Formula  Space group  Theory  Photon energy at which the direct absorption coefficient reaches 1 μm⁻¹ [eV]  Calculated onset energy in excess of the band gap E_g [eV]  Photon energy at which the direct absorption coefficient reaches 10 μm⁻¹ [eV]  Coefficient of direct absorption for 589 nm light [per μm]  Theoretical maximum power conversion efficiency of a 0.5 μm thick solar cell from direct absorption [%]
BaTe2O6  Cmcm  r2SCAN shifted to the HSE06 gap  4.17  0.84  4.22  0.00  0.0
Nb₂O₁₄S₃  No. 33  r2SCAN shifted to the HSE06 gap  4.78  0.03  4.84  0.00  0.0
LaCmV2O8  I-4m2  r2SCAN shifted to the HSE06 gap  4.59  0.36  5.13  0.00  0.0
C3H8S2  P21/c  r2SCAN+rVV10 shifted to the HSE06 gap  5.28  0.10  5.63  0.00  0.0
barium gallate  No. 182  r2SCAN shifted to the HSE06 gap  4.85  0.04  5.51  0.00  0.0
GeMnO₁₂S₃  No. 161  r2SCAN+U shifted to the HSE06 gap  5.37  1.69  6.82  0.00  0.1
Ag₆Mo₁₀O₃₃  No. 2  r2SCAN shifted to the HSE06 gap  3.22  0.10  3.70  0.00  2.5
BaCl₆Pu  No. 148  r2SCAN+rVV10 shifted to the HSE06 gap  2.95  0.13  4.00  0.00  2.9
cesium trichlorochromate(II)  No. 15  r2SCAN+U+rVV10 shifted to the HSE06 gap  3.28  0.05  5.92  0.00  1.1
C7H4IN  P21/c  r2SCAN+rVV10 shifted to the HSE06 gap  4.00  0.06  4.55  0.00  0.0
F₆LiNaTh  No. 102  r2SCAN shifted to the HSE06 gap  8.98  0.08  9.66  0.00  0.0
AgZrVO5  C2/c  r2SCAN shifted to the HSE06 gap  3.71  0.25  3.81  0.00  0.6